Simulation summary

With HSE06 ΔSCF on r²SCAN+rVV10 geometries, we obtain for a surface O atom (bonded to 2 Hf, and to Ta of the adsorbate; 0.2 Å above the adsorbate-free surface's top heavy atom; one of 2 alike) beside reacted TaCl5 (split into Cl4Ta (on Hf and O) and Cl (on Hf)) on clean monoclinic HfO2(001) surface (θ = 0.95 nm⁻²) (remark: its lab check passed, but had no case like this; the surface is metastable, as it has a lower form; other products may be lower) an O 1s core-level binding energy (CLBE, from the surface's pre-adsorption vacuum level, aligned to one measured peak) of 536.03 eV and an oxygen 1s core-electron binding energy shift (ΔCEBE) from the same level in the substrate of -0.02 eV.
Calculations on the elementary step CoCl2* → CoCl* + Cl* over Co/Si-terminated CoSi(100) with 20.5 Co adatoms per nm² (cell cross-section 1.17 nm^2) with harmonic transition-state theory on rev-vdW-DF2 (remark: this method missed its lab check on clean surfaces' barriers) yield a log10 of the reverse reaction rate per site in s⁻¹ at unit coverages and 300 °C of 11.4 and a log₁₀ of the surface reaction probability per collision from the gas phase at 300 °C of 0.0.
With r²SCAN, we obtain for Zr diffusing by the vacancy mechanism in rhodium silicide (RhSi) (Pnma) (at a Rh lattice site with a paired Rh vacancy, cell axes ordered b < a < c) (remark: this method missed its lab check; may not be converged with the cell's size; an upper bound) a Q at fixed vacancy concentration of 2.28 eV.
Calculations on an As vacancy near the interface of pseudomorphic Al0.25Ga0.75As on GaAs(001) (5.0 Å into the Al0.25Ga0.75As from interface 1, at a site bonded to 1 Al + 3 Ga, Fermi level at the VBM of GaAs, against grey As) with HISS (remark: one site in one model; includes a wider rearrangement of the stack; not checked against measurements) yield an E_f (q = 0) of 4.40 eV and an E_f (q = -1) of 5.34 eV.
Calculations on the reaction Ti(CH3)Cl3* → Ti(CH2)Cl3* + H* on Al-terminated Al3Ti(110) precovered with 5.7 C2H5 per nm² (cell cross-section 1.4 nm^2) with harmonic transition-state theory on r²SCAN+rVV10//rev-vdW-DF2 (remark: the same calculation in rev-vdW-DF2 missed its lab check on clean surfaces' barriers; an adsorbed state may be short-lived; the layer rearranges into a higher form than its reference, and a lower one may exist; a lower path may have been missed; may be too fast, as any rise to the separated fragments isn't counted) yield a base-10 logarithm of the forward reaction rate constant in s⁻¹ at 200 °C of -6.9, a base-10 logarithm of the forward reaction rate constant in s⁻¹ at 300 °C of -3.6 and a base-10 logarithm of the forward reaction rate constant in s⁻¹ at 400 °C of -1.3.
With r²SCAN+rVV10, we obtain for rock salt ZnO with S on 8.33% of the anion sites (fully relaxed Zn48O44S4 supercell) a cell volume normalised by the number of cation sites of 20.39 Å³.
Calculations on diffusion of the pair of substitutional Cu and a vacancy on Ru sites along the Σ7 (321)[-111] symmetric tilt grain boundary in CsCl-type RuAl with r²SCAN (remark: not checked against measurements) yield a segregation energy of the defect from the RuAl lattice interior (negative = trapped at the boundary) of -1.42 eV.
With HSE, we obtain for Hf on Ga's site near the interface of amorphous HfO2 on amorphous InGa3Zn2O8 (6.2 Å into the amorphous InGa3Zn2O8 from interface 1, at a site bonded to 5 O) (remark: one site in one model) an integrated spin density in charge state +1 of 0.00 μ_B, a closest-neighbor bond length of the Hf atom, to O, charge state +1 of 1.976 Å and an atomic charge of Hf in the intrinsic atomic orbital basis, charge state +1 of 1.61 e.
With optB88-vdW on rev-vdW-DF2 geometries, we obtain for an ordered monolayer of the carboxylic acid C5H10O2 (R-COOH → RCOO* + H*, R = butyl, H* on a surface anion) on pristine (110) surface of rutile TiO2 (remark: not checked against measurements; sensitive to the slab's thickness; a small difference, which magnifies errors; at one density or more, protons moved, so the layer isn't quite the equation's product) a reaction energy ΔEr per molecule inserted into the monolayer (from 2.61 to 3.49 molecules/nm², negative if downhill) of -1.5 eV.
With ωB97M-V/SMD//B3LYP-D4, we obtain for HF2⁻-mediated Zr–O bond cleavage in the Zr(OSiH3)2(OH)-OSiH3 cluster model of zirconium silicate in aqueous solution (explicit solvation by 3 further H2O, 1 mol dm⁻³ etchant, mechanism in which the metal first coordinates the new ligand) (remark: this method missed its lab check; includes the metal's uptake of water; the metal may hold too few waters; forms with a further bridge, which can be much lower, were left out) a ΔG of INT3 vs. separated reactants (bond intact, new ligand other than H2O on the metal, 25 °C) of -75.7 kJ/mol, a Gibbs free energy of the fourth transition state (Zr-O bond cleavage) relative to the separated reactants at 25 °C of -42.2 kJ/mol and a Gibbs free energy of the product complex relative to the separated reactants at 25 °C of -73.6 kJ/mol.
Calculations on the N_O defect in sinoite (disilicon dinitride oxide) (spin-polarized, total moment 1 μB at charge state 0 and 0 μB at charge state -1) with DD-r²SCAN yield a configuration coordinate displacement ΔQ for the 0/-1 transition of 1.46 amu^½ Å and a largest atom displacement on changing charge state, 0/-1 of 0.23 Å.
Calculations on the N_O-Zr_In complex in bixbyite indium oxide (Ia-3) (lowest-energy configuration for each charge state) with DD-r²SCAN (remark: the pair may not be bound; not checked against measurements) yield a lowest principal value of the elastic dipole tensor for q = +2, EF = E_VBM (positive = expansive) of 0.6 eV, a middle principal elastic dipole moment at charge +2, Fermi level at VBM (sign convention: positive expands the crystal) of 5.2 eV and an elastic dipole tensor, max. principal value (q = +2, EF at VBM, > 0 for expansion) of 9.5 eV.
With harmonic transition-state theory on optB88-vdW//rev-vdW-DF2, we obtain for the reaction IrO(Cp)* → IrO* + (Cp)* on Ir(100) (remark: the same calculation in rev-vdW-DF2 missed its lab check on barriers) a log10 of the reverse reaction rate per site in s⁻¹ at unit coverages and 300 °C of -1.7.
Calculations on a C atom (in C12H29N3Ta; bonded to 3 H and C; one of 7 alike) of the adsorbed product of the step O-H* + Ta(NtBu)(NEt2)3 → O-Ta(NtBu)(NEt2)2* + HNEt2 on amorphous InGaZnO4 with 6.9 OH per nm² (coverage 0.86 per nm²) with HSE06 ΔSCF on r²SCAN+rVV10 geometries (remark: not checked against measurements; one small patch, and a learned potential made the glass; the surface is metastable, as it has a lower form; the product may have lower forms) yield a core-level C 1s binding-energy shift (relative to C bonded to 3 H and C in gaseous Ta(NtBu)(NEt2)3, C-C 1.53 Å) of -0.38 eV.
Calculations on an O atom (bonded to 2 Ga and 2 Zn; 3.35 Å from the defect) at an O vacancy holding one H (charge +1; as H on metal; the missing O was bonded to 2 Ga and 1 Zn; nearest metals Ga at 1.6 Å, Ga at 2.0 Å, Zn at 2.5 Å, Zn at 3.1 Å and Zn at 3.3 Å) in amorphous Ga-Zn oxide (Ga:Zn = 1:1) with HSE06 on r²SCAN geometries (remark: such values missed their lab check; a learned potential made the glass) yield a ¹⁷O quadrupole coupling C_Q (eQV_zz/h) of 4.00 MHz.
Calculations on cleavage of Si2H6* into SiH3SiH2* and H* on NiSi(111) with Ni/Si termination and 1.9 preadsorbed EtCp per nm² (cell cross-section 1.54 nm^2) with RPBE//rev-vdW-DF2 yield a reverse activation energy relative to the separately adsorbed products of 1.50 eV.